formula & space group & system & method & remark & mean electron effective mass [m_e] \\
\hline
Si$_{8}$CGe$_{7}$ & #5 & ε$_{biax}$ = +0.75% in the (001) plane & GFN1-xTB (tight binding) & doubtful & 0.22 \\